Formula; Space group; System; Functional; Remark; Electron effective mass [mₑ]; experiment
C12H16Cl4N2O6Pt; #2; 8 GPa; rVV10; doubtful: the cell isn't fully relaxed; 1.25; -
NaHg2GaS4; #121; +2.25% biaxial strain in (001), no Poisson relaxation; SOGGA; -; 0.11; -
TiSi3O8; #10; under biaxial strain of +0.5% in the (001) plane; r2SCAN; doubtful; 1.20; -
C6H8I2N2Ni; #13; -; r2SCAN+rVV10; -; 1.93; -
Mg2Cd3S3Se2; #44; +0.5% uniaxial strain parallel to [001]; r2SCAN; -; 0.19; -
LiCd2GaS4; #82; -; PBEsol; -; 0.21; -
In3GaTe4; -; sheet, +1.5% uniaxial strain along the shortest lattice vector; r2SCAN; -; 0.20; -
Cs3NbO4; #44; -; vdW-DF; -; 0.53; -
C10H34N4Na2O22P4; #2; -; TASK; doubtful; 9.11; -
C10H22; P-1; -; r2SCAN+D3(BJ); -; 2.61; -
PBr2; #2; -; optB86b-vdW; -; 1.07; -
elemental sulfur (S); #15; under biaxial strain of +1.5% in the (100) plane; HSE06+D3; -; 1.09; -
α-cristobalite silicon(IV) oxide; -; -; rMS-RPBEl; -; 0.56; SiO2 (amorphous): electron mass 0.5 m_e (film, tunnelling effective mass, thermally grown thin oxide, Fowler-Nordheim tunnelling)
ZrPtO4; I41md; -; TM; -; 1.03; -
HfSnO4; #12; -; PBEsol; -; 0.56; -
SnHgS2; P3m1; at 2 GPa; r2SCAN; -; 0.38; -
orthorhombic lanthanum orthotantalate; -; +1.5% uniaxial strain parallel to [100]; r2SCAN; -; 1.19; -
CO2; Pbcn; at 1.5 GPa; rVV10; -; 0.73; -
PbCd3S4; #6; under biaxial strain of +1.5% in the (001) plane; TM; doubtful: it relaxed to a cell whose proportions differ from the given one's by over 8%; 0.36; -
barium platinate (BaPtO3); #63; -; GLLB-SC; doubtful; 2.45; -
BiGaSO6; P312; -; PBEsol; -; 0.71; -
CaWS4; I41/a; -; mBJ; -; 1.08; -
CdSn3O4; #107; -; LDA; -; 0.66; -
BaSiSb2O8; #12; -; PBEsol; -; 0.42; -